DFT results

Calculations on niobium trialuminide (NbAl3) (I4/mmm) (tI8 D0₂₂, stretched along [111] under uniaxial stress) with DFT (r2SCAN) (remark: past the first instability in r2SCAN) yield a distance between the Nb-Al neighbours that the load stretches most (at 30% tensile strain) of 3.568 Å.
Calculations on a freestanding 2.04-nm-diameter nanowire oriented along the [100] direction of tantalum metal (Ta) (Im-3m) (60-atom repeat unit) with PBEsol on rescaled r2SCAN geometries (remark: this method missed its lab check on elements' work functions) yield a work function of 4.21 eV.
With hybrid DFT (HSE06), we obtain for In substituting for Hf near the a-HfO2/a-InGa3Zn2O8 interface (within a-HfO2, 1.8 Å beyond interface 1, first shell of 6 O) (remark: one site in one model; a metastable level; involves a charge at which the stack's own anions bond to each other; this method missed its lab check) a transition level above valence band of amorphous InGa3Zn2O8 (+1/0) of 2.12 eV, a transition level below conduction band of amorphous InGa3Zn2O8 (+1/0) of 0.74 eV, a transition level above valence band of amorphous HfO2 (+1/0) of 1.58 eV and a transition level below conduction band of amorphous HfO2 (+1/0) of 3.98 eV.
With HSE06 ΔSCF, we obtain for a Si atom (bonded to 4 C at 1.85 to 1.96 Å; 3.0 Å from the defect's centre; 5.3 Å into the 4H-SiC from the other interface) at interstitial H (charge +1; 7.3 Å into the 4H-SiC from the interface) in a stack of nitrided SiO2 on the (11-20) face of 4H-SiC (remark: atoms' shifts narrowly missed their lab check; one small model of the interface; the frozen core made Si's shifts 12% too large in test molecules) a core-level Si 2p binding-energy shift (relative to the mean line inside the 4H-SiC without the defect) of 0.98 eV.
With a collision-limit estimate on PBE0-D3(BJ), we obtain for the gas-phase reaction TiCpCl3 → TiCl3 + Cp (remark: not checked against measurements) a log10 of an upper bound on the high-pressure rate constant in s⁻¹ (200 °C) of -13.3, a log10 of an upper bound on the high-pressure rate constant in s⁻¹ (300 °C) of -7.6 and a log10 of an upper bound on the high-pressure rate constant in s⁻¹ (400 °C) of -3.6.
Calculations on the reaction Al(CH3CH(CH2)CH3)3* + Ni(tmeda)Cl2* → Al(CH3CH(CH2)CH3)3Cl* + Ni(tmeda)Cl* on Al-terminated NiAl(100) (tmeda: tetramethylethylenediamine) with rev-vdW-DF2 (remark: this method puts whole depositions too far uphill) yield a reaction energy (each species adsorbed separately) of 0.00 eV.
Calculations on one Ti adatom on monolayer MoS2 stretched biaxially by 3% with r2SCAN+rVV10 (remark: functionals disagree on its spin) yield a distance to the nearest S atom (at its lowest site) of 2.35 Å, a height above the clean surface's outermost atom (at its lowest site) of 1.40 Å, a Bader charge (at its lowest site) of 1.25 e and a magnitude of its Hirshfeld spin moment (at its lowest site) of 2.00 μB.
With harmonic transition-state theory on optB88-vdW//rev-vdW-DF2, we obtain for the reaction Mo((CH3)3CN)2(N(CH3)2)2* → Mo((CH3)3CN)2(N(CH3)2)* + N(CH3)2* on Mo/Si-terminated tetragonal MoSi2(110) (remark: the same calculation in rev-vdW-DF2 missed its lab check on barriers; only an estimate, as no saddle converged) a log10 of the forward rate constant in s⁻¹ (200 °C) of 7.9, a log10 of the forward rate constant in s⁻¹ (300 °C) of 9.0, a log10 of the forward rate constant in s⁻¹ (400 °C) of 9.7, a log10 of the backward rate constant in s⁻¹ (300 °C, per site at unit coverages) of -1.9 and a log10 of the reaction probability per collision from the gas (300 °C) of 0.0.
With HSE06-D3(BJ)//r2SCAN+rVV10, we obtain for the reaction O-Zr(C5H5)(NMe2)2* + H2O → O-Zr(C5H5)(NMe2)(OH)* + HNMe2 (co-reactant's ligand exchange; following O-H* + ZrCp(NMe2)3 → O-Zr(C5H5)(NMe2)2* + HNMe2; the grafted Zr is bonded to two O and one OH of the surface) on hydroxylated m-HfO2(001) surface with 7.6 nm⁻² of bridging OH (1.06 nm² supercell) a calculated gap of the thin slab with its surface states (before the step) of 4.64 eV, a highest occupied level of the slab (before the step, relative to vacuum) of -5.83 eV, a lowest unoccupied level of the slab (before the step, relative to vacuum) of -1.19 eV, a calculated gap of the thin slab with its surface states (at the transition state) of 4.49 eV, a calculated gap of the thin slab with its surface states (after the step, with any gaseous product gone) of 4.68 eV and a highest occupied level of the slab (after the step, with any gaseous product gone, relative to vacuum) of -6.50 eV.
Calculations on substitutional vanadium in diamond-cubic germanium (Fd-3m) (experimental lattice constant, charge state -1, spin S = 1, near-Td point symmetry) with hybrid DFT (HSE06) yield a net spin on all the Ge atoms of -0.30 electrons and a net spin on all the V atoms of 2.30 electrons.
Calculations on Se on O's site in ZrSiO4 (I41/amd) with DD-RSH-CAM (remark: an unsure finite-size correction) yield a transition level above valence band (+6/+4) of 2.28 eV and a transition level below conduction band (+6/+4) of 5.72 eV.
With hybrid DFT (HSE06), we obtain for O-vacancy defect near the interface between Al2O3 and GaN(0001) (1.1 Å into the amorphous Al2O3 from interface 2, the N face, (000-1), of GaN against Al2O3, total charge +2, reaction: among the atoms of H in the O vacancy + H on a nearby anion, a step that breaks N-H, Al-H, Al-O, Al-H and Al-O and forms N-Al, Al-H, Al-H and O-H) (remark: one path at one site in one model; not checked against measurements) a reaction energy (final less initial state) of -0.17 eV.